DFT results

compound & symmetry & system & functional & result \\
\hline
TaPbS2 & P63/mmc & O substituting for S, 6.25% O & r2SCAN+rVV10 & DOS within ~0.4 eV of EF 0.265 states/eV per atom \\
Ta & Im-3m & neutral O at an interstitial site (O_i), 32-atom supercell, referenced to the pure elements & DFT-PBE & defect formation energy -3.47 eV \\